Calculations on Ag4SeTe (space group Pc) with PET-MAD-S 1.6 (machine-learned potential) (remark: doubtful) yield a min. optical phonon freq. at Γ (imag. as negative) of 27.89 cm^-1. With GGA-PBEsol, we obtain for lithium aluminum disulfide (space group P3m1, no. 156) a volume per atom of 19.7 Å³ per atom. With r²SCAN, we obtain for GaB₅Sb₂As₄ (space group Cm, no. 8) a hole effective mass mh* harmonically averaged over directions of 0.238 m_e and a ΔE_mix vs. Cm GaB₅As₆ and Cm GaB₅Sb₆ of 48.02 meV atom⁻¹. With HSE, we obtain for a freestanding sheet of W₃Se₄S₂ a calculated band gap Eg of 2.10 eV. With PET-MAD-S 1.6 (machine-learned potential), we obtain for a Nb_Ta center in Ta₃Pb (space group Pm-3n, no. 223) (1 of 24 replaced) a ΔE_sub of -0.23 eV. With GGA-PBE, we obtain for the (010) surface of NiCu4Al5 (space group Cm) (4.1 Å film) a specific surface energy of 1.35 J m⁻². With LDA, we obtain for a Hᵢ⁰ center in InPS₄ (space group I-4, no. 82) (cell size N_atoms = 30) (remark: doubtful) a total spin moment ms of the cell of 0.000 μ_B and a largest on-site spin moment of 0.000 μ_B. Calculations on ordered Hf₀.₅Zr₀.₂₅Ti₀.₂₅O₂ (space group C222, no. 21) with r2SCAN+D3(BJ) yield a calculated band gap Eg of 3.44 eV. Calculations on NbMoTaVS₈ (space group Pmmm, no. 47) with GGA-PBE yield a calculated density of 4.839 g cm⁻³, a mean nearest-neighbour distance of 2.391 angstrom, a lattice parameter along the a axis of 3.306 angstrom, a unit cell dimension b of 8.373 angstrom, a cell parameter along the c axis of 8.396 angstrom and an average distance between V and its 6 nearest neighbours of 2.372 angstrom. Calculations on the (001) surface of Mo (space group Im-3m) (6.3 Å film) with PET-OMat-S (machine-learned potential) yield a specific surface energy of 3.11 J m⁻². Measurements on Mo (bcc, Im-3m) find a mean surface energy of 2.2 J/m². Calculations on ordered In₀.₅Ga₀.₅As (space group P3m1, no. 156) with HSE03 yield a calculated band gap Eg of 0.30 eV. In the lab, In0.5Ga0.5As (alloy, F-43m) shows a band gap of 0.72 eV (polycrystal, 300 K, direct, n = 5e16 to 2.5e18 cm-3, photoconductivity). With MACE-MPA-0 (machine-learned potential), we obtain for Ti2SiGe (space group Pmn21) a volume per atom of 15.4 Å³ per atom. Calculations on Al3InSb4 (space group P-43m) with r²SCAN yield a volume per atom of 30.8 Å³ per atom. Calculations on Zn₃Si₂GeN₆ (space group P31m, no. 157) with GGA-PBE yield a bulk modulus B of 158 GPa. With MACE-MPA-0 (machine-learned potential), we obtain for HfSnSe4 (space group Pc) (remark: doubtful: it relaxed to a cell whose proportions differ from the given one's by over 8%) a volume per atom of 24.4 Å³ per atom. With HSE06@PBE, we obtain for a (11-20)-oriented surface of MgHgZnS₃ (space group P3m1, no. 156) (6.0 Å thick film) a calculated min. direct gap of 2.991 eV.